CaFe3Ti4O12 (Im-3); the RPA on a reaction (on r2SCAN's orbitals, with some energies from r2SCAN+U) (remark: from its rivals); mean voltage with Li down to 1.5 V by the RPA 2.24 V
MgCrF6 (R-3), reaction: cathode_Li; the RPA on a reaction (on r2SCAN's orbitals); mean voltage with Li down to 1.5 V by the RPA 3.24 V
AsCoO<sub>4</sub> (I4<sub>1</sub>md), reaction: cathode_Li; the RPA on a reaction (on r2SCAN's orbitals, with some energies from r2SCAN+U) (remark: from its rivals); mean voltage with Li down to 1.5 V by the RPA 3.13 V
CaBiSiO4Cl (P2/c), reaction: cathode_Li; the RPA on a reaction (on r2SCAN's orbitals, with some energies from r2SCAN+rVV10) (remark: from its rivals); mean voltage with Li down to 1.5 V by the RPA 2.37 V
tin(IV) pyrophosphate (R-3), reaction: cathode_Li; the RPA on a reaction (on r2SCAN's orbitals, with some energies from r2SCAN) (remark: from its rivals); mean voltage with Li down to 1.5 V by the RPA 2.75 V
F<sub>9</sub>LiMn<sub>2</sub> (P321), reaction: cathode_Li; the RPA on a reaction (on r2SCAN's orbitals); mean voltage with Li down to 1.5 V by the RPA 3.39 V
ferric phosphate (C222<sub>1</sub>), reaction: cathode_Li; the RPA on a reaction (on r2SCAN's orbitals, with some energies from r2SCAN) (remark: from its rivals); mean voltage with Li down to 1.5 V by the RPA 2.82 V
CrF<sub>5</sub>Mg (C2/c); the RPA on a reaction (on r2SCAN's orbitals, with some energies from r2SCAN+U) (remark: from its rivals); mean voltage with Li down to 1.5 V by the RPA 2.47 V